Computed values

We ran DFT-HSE06 on Co at the Fe position in iron copper sulfide (FeCu4S4) [I-42m, tetragonal] (on 1 of 4 sublattice sites) and found that its density of states within about 0.4 eV of the Fermi level is 0.238 states/eV per atom, its spin polarisation near the Fermi level is 59.84 %, its net spin moment of the cell is 17 μB and its largest spin moment on one atom is 3.608 μB.
We ran vdW-DF2 on AuAg4In [P-1] and found that its density of states within about 0.4 eV of the Fermi level is 0.287 states/eV per atom.
When Ga at the Si position (next to 6 Pd and 3 Zr) in zirconium palladium silicide (ZrPdSi) [P31m, trigonal] (on 1 of 9 sublattice sites) is calculated with AM05, the density of states within about 0.4 eV of the Fermi level is 0.516 states/eV per atom.
We ran DFT-PBEsol on Sc at the Ta position in Mg-Ti-Ta compound MgTiTa [P4/nmm, tetragonal] (on 1 of 8 sublattice sites) and found that its density of states within about 0.4 eV of the Fermi level is 1.033 states/eV per atom.